Calculated properties

With r2SCAN+rVV10, we obtain for hexagonal DyNd<sub>3</sub> (P6<sub>3</sub>/mmc) (remark: 4f moments left out) a net magnetization of 0.00 μB per atom.
With r²SCAN, we obtain for Pr7Pt3 (P63mc) (remark: 4f moments left out) a net magnetization of 0.00 μB per atom.
With r²SCAN, we obtain for rhombohedral B<sub>2</sub>O<sub>6</sub>Tl<sub>2</sub>Zr (R-3m) a calculated direct band gap of 3.96 eV and a calculated E<sub>g</sub> (with SOC) of 3.59 eV.
Calculations on the (121) facet of vysotskite (palladium sulfide) with the study of adsorption in HSE06+D4 (starting from r2SCAN's structures) (remark: at this coverage) yield an adsorption energy of hydrogen from HSE06 with the D4 dispersion correction of -0.49 eV.
Calculations on the (201) facet of tetragonal Pd<sub>4</sub>Si<sub>2</sub>Y (P4<sub>2</sub>/mnm) with r²SCAN yield a surface formation energy of 1.52 J/m2.
Calculations on chalcopyrite zinc tin phosphide with r2SCAN+rVV10 yield a lowest antisite pair formation energy of 0.81 eV.
Calculations on monoclinic In<sub>3</sub>S<sub>2</sub>Se<sub>2</sub> (C2/m) with r2SCAN+rVV10 yield a volumetric mass density of 5.46 g cm⁻³, an energy above the lowest-energy combination of other phases of 30 meV/atom and a cohesion energy of 3.47 eV per atom.
Calculations on the (116) facet of tetragonal Pt<sub>7</sub>Si<sub>2</sub>Sn (I4/mmm) with r²SCAN (remark: on (116), with the saddle 0.98 eV below the gas) yield a DFT-r2SCAN reaction barrier for H<sub>2</sub>S dissociation starting from the free molecule and clean surface of 0.00 eV.